Computed values

## Rb3NbO8 (I-42m)
PBEsol results
remark: doubtful
hole effective mass (harmonic mean over directions): 4.023 m_0

## Ag4CuAuNb2Te8 (I-4m2)
HSE06 results
lattice parameter along the a axis: 9.146 angstrom
unit-cell edge length c: 12.36 angstrom
ρ: 6.097 g cm⁻³
⟨d<sub>NN</sub>⟩: 2.675 angstrom
shortest Cu nearest-neighbour distance: 2.597 angstrom
distance from copper to the furthest atom in its first coordination sphere: 2.597 angstrom

## B<sub>2</sub>SbAs (P-4m2, No. 115)
PBEsol results
CBM effective mass: 0.32 m_0

## NbHf<sub>3</sub>C<sub>2</sub>Si<sub>2</sub> (P3m1, No. 156), +1.5% strain applied along the [1-100] axis
optB86b-vdW results
electronic density of states near the Fermi level (within about 0.2 eV): 0.454 states/eV per atom

## Ru<sub>3</sub>Mg<sub>2</sub>O<sub>8</sub> (C2/m, No. 12)
HSE06 results
remark: doubtful
mean atomic volume: 10.8 Å3/atom

## Pt<sub>7</sub>Rh<sub>2</sub> (Fmmm, No. 69)
HSE06 results
mean atomic volume: 14.8 Å3/atom

## In<sub>5</sub>CoGd (P4/mmm, No. 123)
r2SCAN results
mean atomic volume: 22.2 Å3/atom

## Tl-2212 (Tl<sub>2</sub>Cu<sub>2</sub>CaBa<sub>2</sub>O<sub>8</sub>), +0.8% strain applied along the [100] axis
PBEsol results
electronic density of states near the Fermi level (within about 0.4 eV): 0.153 states/eV per atom
E<sub>strained</sub> − E<sub>unstrained</sub>: 0.278 meV per atom
σ (uniaxial, tension positive): 1.016 GPa

## WSe<sub>3</sub>O<sub>12</sub> (C2, No. 5), -2% strain applied along the [001] axis
PET-MAD-S 1.6 (machine-learned potential) results
E<sub>strained</sub> − E<sub>unstrained</sub>: 3.388 meV per atom
σ (uniaxial, tension positive): -5.589 GPa

## Ir<sub>2</sub>ZrSi<sub>2</sub> (I4/mmm, No. 139)
PBEsol results
mean atomic volume: 15.3 Å3/atom

## PdZr<sub>3</sub>Hf<sub>3</sub>Sb<sub>2</sub> (P-62m, No. 189)
r2SCAN results
ρ: 9.922 g cm⁻³
⟨d<sub>NN</sub>⟩: 2.851 angstrom
lattice parameter along the a axis: 7.791 angstrom
unit-cell edge length c: 3.690 angstrom
average distance from the Pd site to its 6 nearest neighbors: 2.674 angstrom

## CdNi<sub>6</sub>Mn (P4/mmm, No. 123)
PBEsol results
ρ: 9.310 g cm⁻³
⟨d<sub>NN</sub>⟩: 2.480 angstrom
lattice parameter along the a axis: 5.130 angstrom
unit-cell edge length c: 3.520 angstrom
average distance from the Cd site to its 12 nearest neighbors: 2.584 angstrom